Computed values

PBE0-D3(BJ)/SMD//B3LYP-D4 run on aqueous cleavage of the Si-H bond of Si(NH2)3-H (a cluster model of hydrogen-rich nitride or polysilazane) by water, microsolvated by 3 additional waters, in pure water, associative channel, not the lowest located (remark: this method missed its lab check) finished: overall free-energy barrier ΔG‡ (25 °C, largest climb from the reactants or any earlier minimum) = 95.3 kJ/mol
HSE06 (partly with r2SCAN force constants) + T-matrix and Boltzmann transport run on β-Si3N4, Sb_{Si} center, direction-averaged, q = +1, n_def = 1e20 cm⁻³, carrier-phonon scattering not included (remark: the same calculation in r2SCAN missed its lab check on dopants that give free carriers; the defect's scattering is probably a little low; may not be converged in the phonon mesh; this method makes the pure crystal's conductivity far too high) finished: 300 K thermal resistivity rise due to defects = 8.9 m K/kW
GGA-PBEsol run on polar orthorhombic (Pca21) HfO2 with Er on 12.5% of the cation sites and compensating vacancies on 3.12% of the O sites, stress-free, one quasi-random Hf28Er4O62 cell, single domain, axis 1 the long one and 3 along the polarization as counted from fluorite (remark: not checked against measurements) finished: stiffness matrix element C44 = 74 GPa, stiffness matrix element C55 = 55 GPa, stiffness matrix element C66 = 100 GPa
HSE06 on r2SCAN geometries run on ZnO (space group P6_3mc), threading screw dislocation (TSD), b = [0001], line direction [0001], lowest-energy core found, dislocation dipole with 19 Å core separation (remark: not checked against measurements; the double 6 ring is named only for its starting structure) finished: line energy of the dislocation, sum of core energy and elastic strain energy = 1.840 eV/Å
RPBE//rev-vdW-DF2 run on formation of SiHOC(CH3)(CHC(CH3)(O))* and H* from SiH2OC(CH3)(CHC(CH3)(O))* on the PtSi(011) surface terminated by Si atoms (axes chosen so that b < a < c) (remark: not checked against measurements) finished: reaction energy at infinite separation of the adsorbed species = -0.60 eV
HSE run on hawleyite (CdS), W_{i} center finished: d_min(W–S), q = +4 = 2.31 Å, d_min(W–S), q = +2 = 2.30 Å, d_min(W–S), q = +1 = 2.35 Å
ωB97M-V//ωB97X-D3(BJ) run on gas-phase dissociative electron attachment e⁻ + IMe → C4H5N2 (SMILES C[N+]1=[C-][N]C=C1) + CH3⁻, parent molecule: 1,3-dimethylimidazol-2-ylidene (remark: not checked against measurements) finished: thermochemical threshold Eth(0 K) = 3.27 eV
r2SCAN+rVV10 run on Nb(110) with 0.8×10¹⁴ cm⁻² F adsorbed on the terrace, etch step *NbF + *F → NbF2(g) (the Nb is an adatom, and takes F from the terrace), 1.23 nm² supercell (remark: not checked against measurements; a higher saddle may lie on the way) finished: activation energy Ea = 0.41 eV, Ea,rev (from the adsorbed products) = 0.74 eV
rev-vdW-DF2 run on O2 adsorbed on Si-terminated IrSi(011) (axes b < a < c) (remark: some starts fell apart, so it may be short-lived) finished: ΔE_ZPE upon adsorption = 0.04 eV, net QTAIM charge on the adsorbate = -1.61 e, ΔΦ_ads at an area of 1.57 nm² per adsorbate = 0.46 eV, highest-frequency harmonic mode of the adsorbate = 581 cm-1
DFT-LDA run on Zr-substituted polar orthorhombic HfO2 (75% of cation sites) with plane-by-plane dopant filling of adjacent cation planes normal to the Pca2_1 c axis, Zr24Hf8O64 cell relaxed to zero stress, spatially uniform P reversal passing through the tetragonal configuration (remark: not checked against measurements) finished: polarization switching barrier = 46.2 meV per formula unit, energy of the polarization-reversed state with respect to the starting state, for a fixed dopant arrangement = 0.0 meV per formula unit, c-axis spontaneous polarization, half the polarization change on switching = 56.5 μC/cm²
GGA-PBEsol run on sphalerite-type AlN with Ca and Si occupying 4.17% and 4.17% of the cation sublattice, respectively, zero external stress, random alloy modelled by one Al44Ca2Si2N48 SQS (remark: not checked against measurements) finished: energy referenced to the wurtzite polymorph = 58.6 meV per formula unit
HISS run on molecular H2 interstitial defect in amorphous InZnO (In/Zn = 1/3), EF at the CBM, relative to H2 gas (remark: a learned potential made the glass; not checked against measurements) finished: standard deviation σ of the defect formation energy over sites neighbouring voids for intact H2 in the 0 charge state = 0.27 eV
GGA-PBEsol run on cation-codoped polar orthorhombic HfO2 containing La (6.25% of cation sites) and Ta (6.25% of cation sites), all stresses relaxed to zero, one SQS model Hf28La2Ta2O64, homogeneous (not domain-wall) switching with polar and spacer layers swapped (remark: the same calculation in r2SCAN+rVV10 missed its lab check; another path to the same state is lower; real films switch at far lower fields) finished: Ec,int from the path's maximum slope, forward direction = 12.1 MV/cm, theoretical intrinsic coercivity from the steepest slope of the polarization-reversal path, backward = 13.4 MV/cm
r²SCAN run on polar orthorhombic (Pca21) ZrO2 with In on 3.12% of the cation sites and Ta on 3.12% of the cation sites, stress-free, one quasi-random Zr30InTaO64 cell (remark: not checked against measurements) finished: mean electronic dielectric constant = 5.04
rev-vdW-DF2 run on amorphous SiO2 with 4.1 OH/nm², band of the C-C stretch of CH bonded to two C (mixed with the bend of CH bonded to two C; the 2nd highest in wavenumber of 4 such; one mode per cell) at the reacting site after the step O-H* + SiPh(OMe)3 → O-SiPh(OMe)2* + MeOH, 1.5 nm² surface cell (remark: not checked against measurements; one small patch, and a learned potential made the glass; the product may have lower forms) finished: per-cell infrared absorption intensity for light polarized normal to the surface = 0.0 km/mol
ωB97M-V/C-PCM//B3LYP-D4 run on hydrolytic Si–C scission aided by NH3(aq) in the Si(OSiH3)3-CH3 cluster representing a low-k SiCOH dielectric, associative attack at 1 molar etchant, with 3 more water molecules included explicitly (remark: this method missed its lab check) finished: Gibbs free energy of association of the separated reactants into the reactant complex at 25 °C = 45.4 kJ/mol, ΔG at 25 °C from the separated reactants to the first transition state (Si–O bond formation with hydrogen transfer) = 76.1 kJ/mol, ΔG of the adduct intermediate with respect to the separate reactants at 25 °C = 61.6 kJ/mol, G_rel(TS2) at 25 °C (Si–C bond rupture and H transfer, separated reactants = 0) = 175.6 kJ/mol, free energy of the product complex with respect to the isolated reactants at 25 °C = -65.0 kJ/mol
B2GP-PLYP-D3(BJ)//ωB97X-D3(BJ) run on gas-phase W(O)H2 fragmenting into W(O)H and atomic hydrogen (remark: not checked against measurements) finished: bond dissociation energy (BDE) at 0 K = 3.29 eV
DD-RSH-CAM run on zincblende AlP, As_{i} center (remark: a lower state may be missing; the guest may have taken a host atom's site; this method missed its lab check) finished: (3+/+) CTL above the VBM = 0.50 eV, (3+/+) CTL below the CBM = 1.99 eV
r2SCAN on HSE06 geometries run on C (space group Fd-3m), O on C's site, charge -1, spin 1/2, about Cs symmetry, nucleus: C with 4 C at 1.53 to 1.55 Å, 2.32 Å from the atom with the most spin, mean of 2 alike finished: N↑ − N↓ in the atom's Voronoi cell = 0.033 electrons
r2SCAN+rVV10 run on bare W(110) slab, reaction [C6H13S]* + HfCl4 → Cl* + [C6H13S]HfCl3 at a full inhibitor layer of hexanethiol (bound by HexSH → C6H13S* + ½ H2; 6.1 per nm²), less one molecule per cell,, surface cell area 1.48 nm² (remark: not checked against measurements; the reference layer relaxed to a lower form) finished: ΔE_rxn (separated reactants → separated products) = 2.41 eV
HISS run on N_O in amorphous In-Ga-Zn-O (In:Ga:Zn = 2:3:1), original local environment of the O site: 1 Ga at 1.91 Å, 2 Zn at 1.95 and 1.98 Å, 1 In at 2.20 Å (remark: a learned potential made the glass; not checked against measurements, and a related check on crystals missed; a single hole may be bound too weakly; one site in one model; includes a lasting rearrangement of the glass) finished: (+/0) CTL below the CBM = 1.31 eV, (+/0) CTL above the VBM = 2.35 eV
r²SCAN run on Tl3Ca7N2 (space group Cmmm), relaxed using the r2SCAN functional, c the shortest axis and b the longest finished: ballistic-limit conductance per cross-sectional area, current crossing the (001) plane = 0.401 ×10¹⁵ S/m², ballistic-limit conductance per cross-sectional area, current crossing the (100) plane = 0.253 ×10¹⁵ S/m², ballistic-limit conductance per cross-sectional area, current crossing the (010) plane = 0.131 ×10¹⁵ S/m², ballistic-limit conductance per cross-sectional area, current crossing the (110) plane = 0.254 ×10¹⁵ S/m², ballistic-limit conductance per cross-sectional area, current crossing the (101) plane = 0.399 ×10¹⁵ S/m², ballistic-limit conductance per cross-sectional area, current crossing the (011) plane = 0.399 ×10¹⁵ S/m²
DFT-LDA run on polar orthorhombic (Pca21) HfO2 with Ba on 3.12% of the cation sites and compensating vacancies on 1.56% of the O sites, (111) film at +2% biaxial strain, one quasi-random Hf31BaO63 cell, uniform polarization reversal with the polar and spacer layers swapping roles (remark: not checked against measurements) finished: energy of the polarization-reversed state with respect to the starting state, for a fixed dopant arrangement = 18.8 meV per formula unit, c-axis spontaneous polarization, half the polarization change on switching = 48.5 μC/cm²
r2SCAN+rVV10 run on bulk tetragonal (P42/nmc) ZrO2, clamped to the polar phase's lattice in its (100) plane, pseudocubic indices, fourfold axis in the plane along the polar phase's long axis (remark: not checked against measurements) finished: energy relative to the polar phase at that lattice = 33 meV per formula unit